Computed values

missing O atom near the SiO$_2$-on-4H-SiC interface on the polar faces (model 3), 4H-SiC(000$\bar{1}$)/a-SiO$_2$, C face, interface 2, 4.4 Å into a-SiO$_2$, site coordinated by 2 Si by HISS (remark: one site in one model; a metastable level in HSE06; the same calculation in HSE06 missed its lab check) -> transition level above valence band of 4H-SiC (+2/+1) 0.85 eV
interstitial C near the interface of Al2O3 on 4H-SiC(0001), 0.6 Å into the amorphous Al2O3 from interface 2, the C face, (000-1), of 4H-SiC against Al2O3, bonded to 1 C + 1 O at charge +2, bonded to 1 Al + 1 C + 1 O at charge -4 by TASK (remark: one site in one model; one charge is only metastable; includes a wider rearrangement of the stack; the same calculation in HSE06 missed its lab check) -> transition level above valence band of 4H-SiC (+2/0) -0.78 eV, transition level above valence band of 4H-SiC (+1/0) -2.07 eV